Ca9Pb3O2 in P-3m1 by DFT (r2SCAN) => net magnetic moment μ 0.0 μB per atom
Ga₈Ni₆Zn in R3̄ by DFT (r2SCAN) => formation energy per atom -0.4 eV/atom
Sb₂Te₃ in C2/m by G₀W₀@r2SCAN (with r2SCAN's spin-orbit coupling added) => calculated spin-orbit-corrected G0W0 minimum direct gap 0.50 eV, calculated difference between the direct and fundamental band gaps (G0W0+SOC) 0.08 eV
LaPdSn in P-62m by DFT (r2SCAN) => density 8.38 g/cc, energy above the convex hull of competing phases -46 meV per atom, E_coh 4.75 eV/atom, DOS(E_F) 0.24 per eV per atom